Computed values

compound, theory, density of states N(E) averaged over approximately E_F ± 0.2 eV [states/eV per atom]
θ-Al₂Cu, DFT (LDA), 0.339